Calculated properties

## Ca₃PbH₂ (#63)
r2SCAN + spin-orbit coupling results
remark: The undoped crystal's own electrons and holes change the coefficient by 10 μV/K or more up to 10¹⁸ per cm³ at 300 K, up to 10¹⁹ at 600 K and up to 10¹⁹ at 900 K, and the second set's often at heavier doping and lower temperature too. Those values hang on the gap, and on giving electrons and holes the same relaxation time. r2SCAN usually makes a gap too narrow. HSE06 gives these bands a gap of 0.26 eV
intrinsic Seebeck coefficient at 600 K: -78 uV/K

## La₂MnIr₃Si₄ (#115)
DFT-r2SCAN results
electric field gradient (EFG) V_zz at manganese nuclei: -0.67 ×10²¹ V/m²
(V_xx − V_yy)/V_zz at the Mn site: 0.63

## ferroelectric orthorhombic HfO₂, selenium replacing oxygen, 4a site, fractional coordinates 0.13, 0.43, 0.36, growth limit where the defect forms most readily
r2SCAN with HSE06 band edges results
remark: further charges may be stable
defect formation energy at the valence band maximum (q = +2): -0.41 eV
defect formation energy at the valence band maximum (q = +1): 1.64 eV

## SnHPO₃ (#9)
r2SCAN+rVV10 results
root mean square displacement (RMSD) of P along the crystallographic a axis at 298 K: 0.097 Å
root-mean-square displacement of phosphorus atoms along b at 298 K: 0.104 Å
rms displacement of P along c at 298 K: 0.090 Å
root mean square displacement (RMSD) of O along the crystallographic a axis at 298 K: 0.121 Å
root-mean-square displacement of oxygen atoms along b at 298 K: 0.126 Å
rms displacement of O along c at 298 K: 0.111 Å

## MnFeIr₄Ga₂ (#123)
DFT-r2SCAN results
electric field gradient (EFG) V_zz at iridium nuclei: -2.08 ×10²¹ V/m²
(V_xx − V_yy)/V_zz at the Ir site: 0.79
Ir quadrupolar coupling magnitude: 41.0 MHz
Ir NQR frequency ν_NQR (highest line): 22.5 MHz

## double perovskite Sr₂DyNbO₆, dysprosium-on-niobium antisite defect, defect formation energy minimized over growth conditions
r2SCAN with HSE06 band edges results
remark: further charges may be stable
defect formation energy at the valence band maximum (q = -1): 4.51 eV
defect formation energy at the valence band maximum (q = -2): 5.81 eV

## Cd₂Re₂O₇ (#227)
BLYP results
Re spin moment: 0.00 Bohr magnetons

## La₂Si₂O₇ (#14)
GW (G0W0@r2SCAN) results
calculated band-gap energy: 7.17 eV

## La₃IrAl₃Sn₂ (#189), 193Ir Mössbauer effect
DFT-r2SCAN results
Ir Mössbauer ΔE_Q: 0.33 mm/s
electric field gradient (EFG) V_zz at iridium nuclei: 2.14 ×10²¹ V/m²
(V_xx − V_yy)/V_zz at the Ir site: 0.00

## MoMnCo₂ (#123)
r2SCAN + spin-orbit coupling results
orbital moment μ_L of Mo for spins parallel to the c axis: -0.025 Bohr magnetons
orbital moment μ_L of Mn for spins parallel to the c axis: 0.013 Bohr magnetons
orbital moment μ_L of Mn for spins parallel to the a axis: 0.013 Bohr magnetons

## La₃NiPd (#12)
DFT-r2SCAN results
N(E_F): 0.73 per eV per atom
unenhanced Sommerfeld coefficient γ: 8.60 mJ/(mol K²)

## LaIr₄Ge₆ (#121)
DFT-r2SCAN results
electric field gradient (EFG) V_zz at iridium nuclei: 9.52 ×10²¹ V/m²
(V_xx − V_yy)/V_zz at the Ir site: 0.49